Simulation summary

At the rev-vdW-DF2 level, SiF(CH3)2/Pt(111) shows a d_min(Si–Pt), adsorbate Si to surface Pt of 2.34 Å, a d(C–Si) in the adsorbate of 1.87 Å and a d(Si–F) in the adsorbate of 1.63 Å.